r²SCAN+rVV10 gives Cs3BiS4 in Pnma an energy of formation of -0.98 eV per atom.

revTPSS gives Sr4Sb2O in I-42d an energy of formation of -1.41 eV per atom.

hybrid DFT (HSE06) predicts that Zn7AlGe7SbAs16 in P-4 (no spin) has an energy of formation of -0.17 eV per atom.

DFT (r2SCAN) predicts that LaNi2GeSb in P4/nmm has an energy of formation of -0.76 eV per atom.

DFT (r2SCAN) predicts that hexagonal TaNb₂GeC₂ in #194 (no spin) has an energy of formation of -0.60 eV per atom.

DFT (r2SCAN) gives monoclinic Ca₂PbSnSi₂O₁₀ in #4 an energy of formation of -2.50 eV per atom.

r²SCAN+U gives orthorhombic rubidium ferrate (Rb₂FeO₄) in #62 an energy of formation of -1.40 eV per atom.

DFT (r2SCAN) gives Ni9Si in P-1 an energy of formation of -0.15 eV per atom.

r²SCAN+rVV10 gives Rb4Lu3BiO8 in P63/mmc an energy of formation of -2.60 eV per atom.

hybrid DFT (HSE06) gives cubic actinium hafnium oxide Ac₂Hf₂O₇ in #227 an energy of formation of -3.64 eV per atom.

r²SCAN+rVV10 gives rhombohedral silver bismuth telluride AgBi₂Te₄ in #166 an energy of formation of -0.16 eV per atom.

DFT (r2SCAN) predicts that orthorhombic Pd₅Au₄In intermetallic in #65 has an energy of formation of -0.25 eV per atom.

DFT (r2SCAN) predicts that cubic Bi₄GeS₈ in #216 has an energy of formation of -0.39 eV per atom.

DFT (r2SCAN) gives CsCl-type TmIr (no spin) an energy of formation of -1.03 eV per atom.

DFT (r2SCAN) predicts that orthorhombic barium actinium copper nitride BaAc₃Cu₂N₄ in #38 has an energy of formation of -0.90 eV per atom.

r²SCAN+rVV10 predicts that monoclinic yttrium copper sulfide YCuS₂ in #12 has an energy of formation of -1.58 eV per atom.

DFT (r2SCAN) gives Pd2Pt5Hg2Bi4Te2 in R-3m an energy of formation of -0.22 eV per atom.

DFT (r2SCAN) predicts that orthorhombic WTcIr₂ intermetallic in #40 has an energy of formation of -0.32 eV per atom.

r²SCAN+rVV10 predicts that monoclinic lanthanum palladium thorium telluride La₄Pd₂ThTe₈ in #6 has an energy of formation of -1.52 eV per atom.

r²SCAN+U gives FeIr(BO3)2 in R-3 an energy of formation of -1.94 eV per atom.

r²SCAN+rVV10 predicts that monoclinic zinc tin telluride Zn₂₆SnTe₂₇ in #8 has an energy of formation of -0.50 eV per atom.

DFT (r2SCAN) predicts that trigonal La₆ThTi₄TcSb₆O₃₆ in #150 has an energy of formation of -2.75 eV per atom.

r²SCAN+rVV10 predicts that tetragonal magnesium mercury zinc telluride MgHgZn₂Te₄ in #82 has an energy of formation of -0.55 eV per atom.

DFT (r2SCAN) gives monoclinic scandium titanium tantalum carbide Sc₄TiTaC₅ in #8 an energy of formation of -0.76 eV per atom.